First-principles data

1. RbCoF3 in Pm-3m: r2SCAN+U mean Bader basin volume (Rb) 21.6 Å³, mean Bader basin volume (Co) 9.1 Å³, mean Bader basin volume (F) 13.1 Å³
2. monoclinic Cs₃GaO₃ in C2/m, No. 12: r²SCAN mean Bader basin volume (Cs) 33.2 Å³, mean Bader basin volume (Ga) 9.8 Å³, mean Bader basin volume (O) 18.0 Å³
3. tetragonal Al₂AsSc₅ in I4/mcm, No. 140: r²SCAN mean Bader basin volume (Sc) 14.1 Å³, mean Bader basin volume (Al) 30.6 Å³, mean Bader basin volume (As) 32.7 Å³
4. triclinic C₈H₁₈I₄Si₂ in P-1, No. 2: r2SCAN+rVV10 mean Bader basin volume (Si) 11.2 Å³, mean Bader basin volume (C) 9.5 Å³, mean Bader basin volume (H) 7.2 Å³, mean Bader basin volume (I) 50.5 Å³